Simulation summary

1. gaseous Ru(C2H4)(CO)4, name: tetracarbonyl(ethylene)ruthenium: ωB97M-V//ωB97X-D3(BJ) C 2p weight in the excess-electron MO of the fragmented anion 42 %, Ru 4d weight in the excess-electron MO of the fragmented anion 20 %, O 2p weight in the excess-electron MO of the fragmented anion 19 %, C 2s weight in the excess-electron MO of the fragmented anion 9 %, fraction of the fragmented anion's excess-electron orbital lying outside the occupied free-atom shells 8 %, RMS radius of the excess-electron orbital in the fragmented anion 2.1 Å
2. adatom of oxygen on the (0001)-oriented ruthenium surface, most favorable site of the most weakly adsorbed atom at a surface coverage of 15.7 O atoms per nm² (9 per supercell), the rest left on the surface: rev-vdW-DF2 lowest of three vibrational eigenfrequencies with only the O atom free to move 499 1/cm, middle of the three vibrational frequencies of O (host atoms fixed) 503 1/cm, frozen-host frequency of the hardest of the three vibrational modes of the oxygen atom 558 1/cm
3. amorphous In-Ga-Zn oxide (In:Ga:Zn = 1:3:2), H on metal at an O vacancy holding one H (charge +1): HSE06 on r²SCAN geometries (remark: such values missed their lab check, which had only other elements; a learned potential made the glass; some sites include a lasting rearrangement of the glass) unsigned quadrupolar coupling C_Q of the ²H nucleus, average of 24 sites 0.065 MHz, minimum magnitude of the ²H quadrupolar coupling constant C_Q over 24 sites 0.033 MHz, largest absolute ²H quadrupole coupling constant C_Q among 24 sites 0.091 MHz, 1σ scatter of absolute ²H C_Q values over 24 sites 0.015 MHz, average of abs(C_Q) for hydrogen-2 over the 6 sites where it is bound to 2 Ga 0.074 MHz, average absolute quadrupolar coupling constant C_Q of H-2, 6 sites bonded to 1 Ga and 1 Zn 0.078 MHz
4. Si(100)-(2×1), with one OH and one H on each dimer, and every OH on the same side of the row, band of the symmetric Hf-Cl stretch of Cl bonded to Hf (mixed with the motion of the slab's own bonds; one mode per cell) at the reacting site after the step O-H* + O-HfCl3* → (O)2HfCl2* + HCl (earlier: HfCl4 binds at O-H and loses Cl as HCl), 1.2 nm² cell: DFT-PBEsol (remark: the product may have lower forms; less sure, as it couples to atoms that were held) band position (harmonic approximation) 370 1/cm